Simulation summary

| crystal | space group | method | mixing energy relative to Mg3S2Se and Mg3S2Te in the Cm structure [meV per atom] |
|---|---|---|---|
| Mg6S4TeSe | P1, No. 1 | DFT-r2SCAN | 0.448 |